First-principles data

r²SCAN gives N1 Zn1 Zr2 in P6_3/mmc, no. 194 a density of 6.670 g/cm³, a mean distance to the nearest neighbour of 2.434 Å, a lattice constant a of 3.280 Å, a lattice constant c of 13.99 Å and a mean distance from the Zr site to its 3 nearest neighbours of 2.262 Å.

r²SCAN predicts that Ba2Au2Sn in Immm (-3% biaxial strain in the (100) plane) (remark: without LO-TO splitting) has a top optical phonon of 116 cm⁻¹.

N12 gives Ba1 Bi2 Na2 Sr1 in P-4m2, no. 115 an energy of formation of -0.48 eV per atom.

r²SCAN predicts that Rh1 Ti2 in I4/mmm, no. 139 (+1% biaxial strain in (100), no Poisson relaxation) has a density of states within about 0.2 eV of the Fermi level of 0.453 states/eV per atom, a mean Fermi velocity of 4.163 10⁵ m/s, an energy relative to the unstrained cell of 3.769 meV/atom and a mean in-plane stress, positive in tension of 3.824 GPa.

HSEsol gives Al4 Ni5 Ta1 in P4/mmm, no. 123 a volume of 11.9 Å³ per atom.

vdW-DF2 predicts that trigonal Se in P3121 (-2.25% biaxial strain in the (10-10) plane) has a lowest optical phonon at the zone centre (negative if imaginary) of 95.65 cm⁻¹.

Experiment gives CdSe (P63mc) a band gap of 1.74 eV (hexagonal). mBJ predicts that wurtzite cadmium selenide has a computed band gap of 1.97 eV.

GGA-PBEsol gives Nb2 O7 Pb2 in Cmc2_1, no. 36 (remark: without LO-TO splitting) a top optical phonon of 836 cm⁻¹.